{"compound": "a-SiO2 surface at a coverage of 4.1 F nm⁻²", "system": "etch step (*O)SiF3 + HCl(g) → *OH + SiClF3(g) (HCl breaking the last Si-O back bond; once the site has reacted with 2 HF), at the Si atom initially coordinated to three F at 1.56, 1.57 and 1.57 Å and one O at 1.60 Å, breaking the 1.60 Å bond, 1.45 nm² supercell", "method": "transition-state theory on HSE06-D3(BJ)//r2SCAN+rVV10 with a CCSD(T) cluster correction", "remark": "r2SCAN+rVV10 missed its lab check on barriers; one patch of a glass that a learned potential made; one site of one small amorphous model; the surface is metastable, as it has a lower form", "log10 of the reaction rate per free site in s⁻¹ from the gas phase at 1 Torr and 25 °C": -23.3, "log10 of the reaction rate per free site in s⁻¹ from the gas phase at 1 Torr and 250 °C": -12.5, "log10 of the reaction rate per free site in s⁻¹ from the gas phase at 1 Torr and 600 °C": -6.6, "log₁₀[k(25 °C)/s⁻¹] for reaction from the adsorbed complex": -16.1, "log₁₀[k(250 °C)/s⁻¹] for reaction from the adsorbed complex": -4.1}
{"compound": "Ge(111), with one H on each top Ge atom", "system": "etch step Cl2(g) → Cl (on a further Ge) + Cl (on a further Ge), with the surface's Ge-Ge and Ge-Ge parted, and Ge-H formed (the first reaction of Cl2 near the Ge-Ge back bond of (*Ge)GeCl3; once the site has reacted with 2 HCl), 1.25 nm² cell", "method": "transition-state theory on rev-vdW-DF2//r2SCAN+rVV10", "remark": "r2SCAN+rVV10 missed its lab check on barriers; another bond may react more easily", "log10 of the reaction rate per free site in s⁻¹ from the gas phase at 1 Torr and 25 °C": 2.6, "log10 of the reaction rate per free site in s⁻¹ from the gas phase at 1 Torr and 250 °C": 2.8, "log10 of the reaction rate per free site in s⁻¹ from the gas phase at 1 Torr and 600 °C": 3.1, "log₁₀[k(25 °C)/s⁻¹] for reaction from the adsorbed complex": 7.3, "log₁₀[k(250 °C)/s⁻¹] for reaction from the adsorbed complex": 9.6, "log₁₀[k(600 °C)/s⁻¹] for reaction from the adsorbed complex": 10.9}
{"compound": "amorphous InGaZnO4 with 6.9 OH per nm²", "system": "reaction O-H* + SiH2Cl2 → O-SiH2Cl* + HCl (first ligand exchange), 1.16 nm² cell", "method": "transition-state theory on HSE06-D3(BJ)//r2SCAN+rVV10", "remark": "r2SCAN+rVV10 missed its lab check on barriers; a higher saddle may lie on the way; one patch of a glass that a learned potential made", "log10 of the reaction rate per free site (s⁻¹) from the gas phase at 1 Torr and 300 °C": 4.2, "log10 of the reaction rate per free site (s⁻¹) from the gas phase at 1 Torr and 400 °C": 3.8, "log10(kf/s⁻¹) at 100 °C starting from the adsorbed pre-reaction complex": 4.2, "log10(kf/s⁻¹) at 200 °C starting from the adsorbed pre-reaction complex": 6.2, "log10(kf/s⁻¹) at 300 °C starting from the adsorbed pre-reaction complex": 7.4, "log10(kf/s⁻¹) at 400 °C starting from the adsorbed pre-reaction complex": 8.3}
{"compound": "(0001)-oriented beta-Si3N4 with surface concentrations of 6.0 NH2/nm2 and 6.0 NH/nm2", "system": "reaction Ga-N-H* + SiH2Cl2 → Ga-N-SiH2Cl* + HCl (next cycle's ligand exchange; following N-H* + GaMe3 → N-GaMe2* + CH4 and then N-GaMe2* + NH3 → N-GaMe(NH2)* + CH4 and then N-GaMe(NH2)* + NH3 → N-Ga(NH2)2* + CH4; the grafted Ga is bonded to one N and one NH2 of the surface), calculated in a cell of 1.50 square nanometers", "method": "transition-state theory on r2SCAN+rVV10", "remark": "this method missed its lab check on barriers; a higher saddle may lie on the way; the products lie above the transition state", "log10 of the reaction rate per free site (s⁻¹) from the gas phase at 1 Torr and 300 °C": 3.4, "log10 of the reaction rate per free site (s⁻¹) from the gas phase at 1 Torr and 400 °C": 3.1, "log10(kf/s⁻¹) at 100 °C starting from the adsorbed pre-reaction complex": -1.2, "log10(kf/s⁻¹) at 200 °C starting from the adsorbed pre-reaction complex": 1.9, "log10(kf/s⁻¹) at 300 °C starting from the adsorbed pre-reaction complex": 3.9, "log10(kf/s⁻¹) at 400 °C starting from the adsorbed pre-reaction complex": 5.3}
{"compound": "LaCl3(10-10)", "system": "ligand transfer Cl* + H(Me2amd) → Me2amd* + HCl (Me2amd = N,N'-dimethylacetamidinate), which hands Me2amd to a top La atom (originally bonded to 8 Cl), simulation cell with a 1.96 nm² cross-section parallel to the surface", "method": "transition-state theory on HSE06-D3(BJ)//r2SCAN+rVV10", "remark": "r2SCAN+rVV10 missed its lab check on barriers; a lower path may exist; the products lie above the transition state", "log10 of the reaction rate per free site (s⁻¹) from the gas at 1 Torr and 350 °C": -2.6, "log10 of the rate coefficient in s⁻¹ for crossing the activation barrier from the adsorbed state, 150 °C": -7.1, "log10 of the rate coefficient in s⁻¹ for crossing the activation barrier from the adsorbed state, 250 °C": -3.3, "log10 of the rate coefficient in s⁻¹ for crossing the activation barrier from the adsorbed state, 350 °C": -0.7}
{"compound": "(-111) crystal plane of beta-phase ZrF4, as a surface", "system": "ligand transfer F* + SnCl4 → Cl* + SnFCl3, which hands Cl to a top Zr atom (originally bonded to 6 F), simulation cell with a 1.80 nm² cross-section parallel to the surface", "method": "transition-state theory on r2SCAN+rVV10", "remark": "this method missed its lab check on barriers; a lower path may exist; the products lie above the transition state; the saddle may be that of another motion", "log10 of the reaction rate per free site (s⁻¹) from the gas at 1 Torr and 150 °C": -1.2, "log10 of the reaction rate per free site (s⁻¹) from the gas at 1 Torr and 250 °C": -0.9, "log10 of the reaction rate per free site (s⁻¹) from the gas at 1 Torr and 350 °C": -0.7, "log10 of the rate coefficient in s⁻¹ for crossing the activation barrier from the adsorbed state, 150 °C": 4.3, "log10 of the rate coefficient in s⁻¹ for crossing the activation barrier from the adsorbed state, 250 °C": 5.7, "log10 of the rate coefficient in s⁻¹ for crossing the activation barrier from the adsorbed state, 350 °C": 6.6}
{"compound": "4H-SiC(0001), with one H on each top Si atom", "system": "etch step (*C)2Si(OH)2 + H2O(g) → (*C)Si(OH)3 + *CH (H2O breaking the Si-C back bond; once the site has reacted with 1 H2O), 0.98 nm² cell", "method": "transition-state theory on r2SCAN+rVV10", "remark": "this method missed its lab check on barriers; on the hexagonally stacked one of this polytype's two terraces", "log10 of the reaction rate per free site in s⁻¹ from the gas phase at 1 Torr and 25 °C": -29.4, "log10 of the reaction rate per free site in s⁻¹ from the gas phase at 1 Torr and 250 °C": -16.2, "log10 of the reaction rate per free site in s⁻¹ from the gas phase at 1 Torr and 600 °C": -9.1, "log₁₀[k(25 °C)/s⁻¹] for reaction from the adsorbed complex": -25.7, "log₁₀[k(250 °C)/s⁻¹] for reaction from the adsorbed complex": -10.0, "log₁₀[k(600 °C)/s⁻¹] for reaction from the adsorbed complex": -1.6}
{"compound": "HfF4(100)", "system": "ligand transfer F* + TiCl4 → Cl* + TiFCl3, which hands Cl to a top Hf atom (originally bonded to 6 F; already with 1 Cl in place of as many F), simulation cell with a 1.52 nm² cross-section parallel to the surface", "method": "transition-state theory on ωB97M-V//r2SCAN+rVV10", "remark": "r2SCAN+rVV10 missed its lab check on barriers; a lower path may exist; the barrier may be largely the molecule's release from another site; the products lie above the transition state", "log10 of the reaction rate per free site (s⁻¹) from the gas at 1 Torr and 150 °C": -1.2, "log10 of the reaction rate per free site (s⁻¹) from the gas at 1 Torr and 250 °C": -0.8, "log10 of the reaction rate per free site (s⁻¹) from the gas at 1 Torr and 350 °C": -0.6, "log10 of the rate coefficient in s⁻¹ for crossing the activation barrier from the adsorbed state, 150 °C": 0.9, "log10 of the rate coefficient in s⁻¹ for crossing the activation barrier from the adsorbed state, 250 °C": 3.2, "log10 of the rate coefficient in s⁻¹ for crossing the activation barrier from the adsorbed state, 350 °C": 4.9}
{"compound": "bare Si(001)-2×1 surface", "system": "reaction B2H6(g) → BH3* + BH3* (dissociative adsorption; the two halves go to opposite ends of two neighbouring dimers) at whichever two nearby dimer atoms give the lowest path (bare Si and bare Si), cell cross-section 2.36 nm² parallel to the surface", "method": "transition-state theory on RPBE//r2SCAN+rVV10", "remark": "r2SCAN+rVV10 missed its lab check on barriers", "log10 of the reaction rate per free site in s⁻¹ from the gas at 1 Torr and 400 °C": 0.0, "log10 of the reaction rate per free site in s⁻¹ from the gas at 1 Torr and 600 °C": 0.5, "log10 of the reaction rate per free site in s⁻¹ from the gas at 1 Torr and 800 °C": 0.9, "log10 of the reaction rate per free site in s⁻¹ from the gas at 1 Torr and 1000 °C": 1.2}
{"compound": "hydroxylated wurtzite ZnO(0001), with 5.6 bridging OH per nm²", "system": "reaction O-Sn(NMe2)3* + H2O → O-Sn(NMe2)2(OH)* + HNMe2 (co-reactant's ligand exchange; following O-H* + Sn(NMe2)4 → O-Sn(NMe2)3* + HNMe2; the grafted Sn is bonded to one O and one OH of the surface), 1.08 nm² cell", "method": "transition-state theory on r2SCAN+rVV10", "remark": "this method missed its lab check on barriers; a higher saddle may lie on the way; the barrier may be largely the molecule's release from another site; the polar slab has an unscreened field", "log10 of the reaction rate per free site in s⁻¹ from the gas at 1 Torr and 300 °C": 3.0, "log10 of the reaction rate per free site in s⁻¹ from the gas at 1 Torr and 400 °C": 2.9, "lg(k/s⁻¹), adsorbed state → TS, at 100 °C": -1.4, "lg(k/s⁻¹), adsorbed state → TS, at 200 °C": 1.8, "lg(k/s⁻¹), adsorbed state → TS, at 300 °C": 3.9, "lg(k/s⁻¹), adsorbed state → TS, at 400 °C": 5.4}
{"compound": "F-terminated α-Al2O3(0001) (15.3 F/nm²)", "system": "ligand transfer F* + TaCl5 → Cl* + TaFCl4, which hands Cl to a top Al atom (originally bonded to 3 O and 3 F), simulation cell with a 1.37 nm² cross-section parallel to the surface", "method": "transition-state theory on RPBE//r2SCAN+rVV10", "remark": "r2SCAN+rVV10 missed its lab check on barriers; a lower path may exist; a surface atom is also pulled from its site", "log10 of the reaction rate per free site (s⁻¹) from the gas at 1 Torr and 150 °C": -30.4, "log10 of the reaction rate per free site (s⁻¹) from the gas at 1 Torr and 250 °C": -24.4, "log10 of the reaction rate per free site (s⁻¹) from the gas at 1 Torr and 350 °C": -20.3}
{"compound": "bare (001) face of tetragonal-phase SrTiO3, terminated by a SrO plane", "system": "etch step CH3F(g) → CH3 (on 1 O) + F (on 2 Sr), with the surface's Ti-O parted (CH3F breaking its C-F bond), simulation cell with a 1.21 nm² cross-section parallel to the surface", "method": "transition-state theory on r2SCAN+rVV10", "remark": "not checked against measurements", "log10 of the reaction rate per free site (s⁻¹) from the gas at 1 Torr and 25 °C": -21.9, "log10 of the reaction rate per free site (s⁻¹) from the gas at 1 Torr and 250 °C": -11.5, "log10 of the reaction rate per free site (s⁻¹) from the gas at 1 Torr and 600 °C": -5.7, "log10 of the rate coefficient in s⁻¹ for crossing the activation barrier from the adsorbed state, 25 °C": -18.5, "log10 of the rate coefficient in s⁻¹ for crossing the activation barrier from the adsorbed state, 250 °C": -5.4, "log10 of the rate coefficient in s⁻¹ for crossing the activation barrier from the adsorbed state, 600 °C": 1.7}
{"compound": "fluorinated r-SnO2(110) with 4.7 terminal F and 4.7 μ-F per nm²", "system": "etch step *SnF2 + HCl(g) → *SnF2-Cl + H (on 1 O) (HCl splitting its H-Cl bond), before the step the site Sn has bonds of 2.02, 2.02, 2.03 and 2.03 (to O) and 2.08 and 2.08 Å (to F), 1.29 nm² slab cell", "method": "transition-state theory on HSE06-D3(BJ)//r2SCAN+rVV10", "remark": "not checked against measurements; sensitive to the slab's thickness", "log10 of the reaction rate per free site in s⁻¹ from the gas phase at 1 Torr and 25 °C": -15.8, "log10 of the reaction rate per free site in s⁻¹ from the gas phase at 1 Torr and 250 °C": -8.1, "log10 of the reaction rate per free site in s⁻¹ from the gas phase at 1 Torr and 600 °C": -3.9}
{"compound": "F-covered amorphous HfO2 (6.7 F atoms/nm²)", "system": "etch step *HfF5 + HF(g) → *HfF5-F + H (on 1 O) (HF splitting its H-F bond), at a site where one Hf atom starts bonded to F at 1.89, F at 2.06, F at 2.09, F at 2.15, F at 2.16, O at 1.96 Å, 1.19 nm² cell", "method": "transition-state theory on ωB97M-V//r2SCAN+rVV10", "remark": "not checked against measurements; one patch of a glass that a learned potential made; one site of one small amorphous model; the surface is metastable, as it has a lower form", "log10 of the reaction rate per free site (s⁻¹) from the gas at 1 Torr and 250 °C": 4.9, "log10 of the reaction rate per free site (s⁻¹) from the gas at 1 Torr and 600 °C": 3.9, "log10 of the rate coefficient in s⁻¹ for crossing the activation barrier from the adsorbed state, 25 °C": 9.0, "log10 of the rate coefficient in s⁻¹ for crossing the activation barrier from the adsorbed state, 250 °C": 10.3, "log10 of the rate coefficient in s⁻¹ for crossing the activation barrier from the adsorbed state, 600 °C": 11.0}
{"compound": "clean (110) surface of InAs", "system": "reaction H2S(g) → SH* + H* (dissociative adsorption; SH goes to the In atom and H to the As atom) at two bonded surface atoms (bare In and bare As), cell cross-section 1.57 nm² parallel to the surface", "method": "transition-state theory on HSE06-D3(BJ)//r2SCAN+rVV10", "remark": "r2SCAN+rVV10 missed its lab check on barriers", "log10 of the reaction rate per free site in s⁻¹ from the gas at 1 Torr and 400 °C": 1.2, "log10 of the reaction rate per free site in s⁻¹ from the gas at 1 Torr and 550 °C": 1.5, "log10 of the reaction rate per free site in s⁻¹ from the gas at 1 Torr and 700 °C": 1.7, "lg(k/s⁻¹), adsorbed state → TS, at 400 °C": 5.5, "lg(k/s⁻¹), adsorbed state → TS, at 550 °C": 6.8, "lg(k/s⁻¹), adsorbed state → TS, at 700 °C": 7.8}
{"compound": "hydroxylated In2O3 (bixbyite) (111), 3.4 bridging OH/nm^2", "system": "reaction O-Sn(tBu)(NMe2)2* + H2O → O-Sn(tBu)(NMe2)(OH)* + HNMe2 (co-reactant's ligand exchange; following O-H* + Sn(tBu)(NMe2)3 → O-Sn(tBu)(NMe2)2* + HNMe2; the grafted Sn is bonded to one O of the surface), cell cross-section 1.78 nm² parallel to the surface", "method": "transition-state theory on rev-vdW-DF2//r2SCAN+rVV10", "remark": "r2SCAN+rVV10 missed its lab check on barriers; a higher saddle may lie on the way", "log10 of the reaction rate per free site in s⁻¹ from the gas at 1 Torr and 100 °C": -0.4, "log10 of the reaction rate per free site in s⁻¹ from the gas at 1 Torr and 200 °C": 0.1, "log10 of the reaction rate per free site in s⁻¹ from the gas at 1 Torr and 300 °C": 0.5, "log10 of the reaction rate per free site in s⁻¹ from the gas at 1 Torr and 400 °C": 0.8, "lg(k/s⁻¹), adsorbed state → TS, at 100 °C": 0.6, "lg(k/s⁻¹), adsorbed state → TS, at 200 °C": 3.1}
{"compound": "Si0.5Ge0.5(100)-(2×1), with one H on each dimer atom", "system": "etch step H2O2(g) → H2O (near the surface, with no covalent bond to it) + O (on a further Ge and its neighbour Si), with the surface's Ge-Si parted (the first reaction of H2O2 near the Si-Si back bond of (*GeH)(*Si)2SiH), near the site: one Si that starts bonded to Si at 2.35, Ge at 2.38, Ge at 2.40 and Ge at 2.41 Å, 1.22 nm² cell", "method": "transition-state theory on rev-vdW-DF2//r2SCAN+rVV10", "remark": "r2SCAN+rVV10 missed its lab check on barriers; a structure isn't fully relaxed; another bond may react more easily; one random arrangement of the alloy", "log10 of the reaction rate per free site in s⁻¹ from the gas phase at 1 Torr and 25 °C": 0.3, "log10 of the reaction rate per free site in s⁻¹ from the gas phase at 1 Torr and 250 °C": 1.4, "log10 of the reaction rate per free site in s⁻¹ from the gas phase at 1 Torr and 600 °C": 2.1, "log₁₀[k(25 °C)/s⁻¹] for reaction from the adsorbed complex": 5.7, "log₁₀[k(250 °C)/s⁻¹] for reaction from the adsorbed complex": 8.5, "log₁₀[k(600 °C)/s⁻¹] for reaction from the adsorbed complex": 10.0}
{"compound": "LaF3(0001)", "system": "ligand transfer F* + AlH(CH3)2 → H* + AlF(CH3)2, which hands H to a top La atom (originally bonded to 9 F), 1.33 nm² cell", "method": "transition-state theory on rev-vdW-DF2//r2SCAN+rVV10", "remark": "r2SCAN+rVV10 missed its lab check on barriers; a higher saddle may lie on the way; a lower path may exist; other bonds change too; the barrier may be largely the molecule's release from another site; the products lie above the transition state; the saddle may be that of another motion", "log10 of the reaction rate per free site (s⁻¹) from the gas at 1 Torr and 350 °C": 3.1, "log10 of the rate coefficient in s⁻¹ for crossing the activation barrier from the adsorbed state, 150 °C": 0.5, "log10 of the rate coefficient in s⁻¹ for crossing the activation barrier from the adsorbed state, 250 °C": 2.6, "log10 of the rate coefficient in s⁻¹ for crossing the activation barrier from the adsorbed state, 350 °C": 4.0}
{"compound": "single-layer WS2", "system": "etch step O3(g) → O (on 1 S) + O2 (near the surface, with no covalent bond to it) (O3 breaking its O-O bond), simulation cell with a 1.39 nm² cross-section parallel to the surface", "method": "transition-state theory on RPBE//r2SCAN+rVV10", "remark": "not checked against measurements; a spin crossing wasn't calculated", "log10 of the reaction rate per free site (s⁻¹) from the gas at 1 Torr and 25 °C": -12.4, "log10 of the reaction rate per free site (s⁻¹) from the gas at 1 Torr and 250 °C": -5.8, "log10 of the reaction rate per free site (s⁻¹) from the gas at 1 Torr and 600 °C": -2.1}
{"compound": "hydroxylated β-Ga2O3(010), with 5.8 terminal OH and 5.8 bridging OH per nm²", "system": "reaction OH* + H2S → SH* + H2O (surface group's replacement), 1.37 nm² cell", "method": "transition-state theory on rev-vdW-DF2//r2SCAN+rVV10", "remark": "not checked against measurements; the barrier may be largely the molecule's release from another site; the products lie above the transition state", "log10 of the reaction rate per free site in s⁻¹ from the gas at 1 Torr and 100 °C": 4.0, "log10 of the reaction rate per free site in s⁻¹ from the gas at 1 Torr and 200 °C": 3.5, "log10 of the reaction rate per free site in s⁻¹ from the gas at 1 Torr and 300 °C": 3.2, "log10 of the reaction rate per free site in s⁻¹ from the gas at 1 Torr and 400 °C": 3.1, "lg(k/s⁻¹), adsorbed state → TS, at 100 °C": 8.8, "lg(k/s⁻¹), adsorbed state → TS, at 200 °C": 9.6}
{"compound": "fivefold site of GaF3(01-12)", "system": "ligand transfer F* + GeCl4 → Cl* + GeFCl3, which hands Cl to a top Ga atom (originally bonded to 5 F), simulation cell with a 2.01 nm² cross-section parallel to the surface", "method": "transition-state theory on rev-vdW-DF2//r2SCAN+rVV10", "remark": "r2SCAN+rVV10 missed its lab check on barriers; the products lie above the transition state; this method's largest rise lies between other states", "log10 of the reaction rate per free site (s⁻¹) from the gas at 1 Torr and 150 °C": 3.6, "log10 of the reaction rate per free site (s⁻¹) from the gas at 1 Torr and 250 °C": 2.9, "log10 of the reaction rate per free site (s⁻¹) from the gas at 1 Torr and 350 °C": 2.5, "log10 of the rate coefficient in s⁻¹ for crossing the activation barrier from the adsorbed state, 150 °C": 9.1, "log10 of the rate coefficient in s⁻¹ for crossing the activation barrier from the adsorbed state, 250 °C": 9.6, "log10 of the rate coefficient in s⁻¹ for crossing the activation barrier from the adsorbed state, 350 °C": 10.0}
{"compound": "bare Ge(001)-2×1 surface", "system": "reaction SbH3(g) → SbH2* + H* (dissociative adsorption; SbH2 goes to the Ge atom and H to the Sn atom) at neighbouring atoms of two dimers in one row (bare Ge and bare Sn), cell cross-section 2.56 nm² parallel to the surface", "method": "transition-state theory on r2SCAN+rVV10", "remark": "this method missed its lab check on barriers; a barrierless path may exist", "log10 of the reaction rate per free site in s⁻¹ from the gas at 1 Torr and 500 °C": 4.4, "lg(k/s⁻¹), adsorbed state → TS, at 300 °C": 8.8, "lg(k/s⁻¹), adsorbed state → TS, at 400 °C": 9.3, "lg(k/s⁻¹), adsorbed state → TS, at 500 °C": 9.6}
{"compound": "pristine Pt(111) surface", "system": "reaction WF6 → WF5* + F* (dissociative adsorption), cell cross-section 1.07 nm² parallel to the surface", "method": "transition-state theory on RPBE//r2SCAN+rVV10", "remark": "r2SCAN+rVV10 missed its lab check on barriers; a higher saddle may lie on the way; its electronic state is in doubt", "log10 of the reaction rate per free site in s⁻¹ from the gas at 1 Torr and 100 °C": -27.5, "log10 of the reaction rate per free site in s⁻¹ from the gas at 1 Torr and 200 °C": -21.4, "log10 of the reaction rate per free site in s⁻¹ from the gas at 1 Torr and 300 °C": -17.3, "log10 of the reaction rate per free site in s⁻¹ from the gas at 1 Torr and 400 °C": -14.4}
{"compound": "clean (10-10) surface of GaN", "system": "reaction NH3(g) → NH2* + H* (dissociative adsorption; NH2 goes to the B atom and H to the N atom) at two bonded surface atoms (bare B and bare N), cell cross-section 1.32 nm² parallel to the surface", "method": "transition-state theory on r2SCAN+rVV10", "remark": "this method missed its lab check on barriers; a higher saddle may lie on the way", "log10 of the reaction rate per free site in s⁻¹ from the gas at 1 Torr and 700 °C": 2.1, "log10 of the reaction rate per free site in s⁻¹ from the gas at 1 Torr and 900 °C": 2.2, "log10 of the reaction rate per free site in s⁻¹ from the gas at 1 Torr and 1100 °C": 2.3}
{"compound": "unpassivated InP(110) surface", "system": "etch step CF4(g) → CF3 (on 1 P) + F (on 1 In) (CF4 breaking its C-F bond), simulation cell with a 1.47 nm² cross-section parallel to the surface", "method": "transition-state theory on RPBE//r2SCAN+rVV10", "remark": "not checked against measurements", "log10 of the reaction rate per free site (s⁻¹) from the gas at 1 Torr and 25 °C": -40.5, "log10 of the reaction rate per free site (s⁻¹) from the gas at 1 Torr and 250 °C": -21.8, "log10 of the reaction rate per free site (s⁻¹) from the gas at 1 Torr and 600 °C": -11.7}
{"compound": "bare zinc-blende ZnS(110)", "system": "etch step *Zn + *SH + HBr(g) → *Zn-Br + H2S(g) (HBr turning SH into H2S; once the site has reacted with 1 HBr), 1.22 nm² cell", "method": "transition-state theory on rev-vdW-DF2//r2SCAN+rVV10", "remark": "not checked against measurements; a higher saddle may lie on the way; a lower path may exist; the barrier may be largely the molecule's release from another site; the saddle may be that of another motion", "log10 of the reaction rate per free site (s⁻¹) from the gas at 1 Torr and 25 °C": -2.9, "log10 of the reaction rate per free site (s⁻¹) from the gas at 1 Torr and 250 °C": -0.3, "log10 of the reaction rate per free site (s⁻¹) from the gas at 1 Torr and 600 °C": 1.2, "log10 of the rate coefficient in s⁻¹ for crossing the activation barrier from the adsorbed state, 25 °C": -2.3, "log10 of the rate coefficient in s⁻¹ for crossing the activation barrier from the adsorbed state, 250 °C": 4.5, "log10 of the rate coefficient in s⁻¹ for crossing the activation barrier from the adsorbed state, 600 °C": 8.1}